Computed values

Sn₂Ge₂Se₃Te in Pm, monoclinic
functional: rev-vdW-DF2
lattice parameter a: 4.631 Å
lattice parameter b: 4.088 Å
c: 11.40 Å
crystal density: 5.747 g/cm3
mean NN distance: 2.687 Å
conventional unit-cell parameter β: 90.06 °

TiNb₂N₃ in P4/mmm, tetragonal
functional: DFT (PBEsol)
lattice parameter a: 3.062 Å
c: 12.97 Å
crystal density: 7.527 g/cm3
mean NN distance: 2.140 Å
shortest bond length from Ti to its first coordination sphere: 2.127 Å
largest Ti–ligand distance in the first coordination shell: 2.166 Å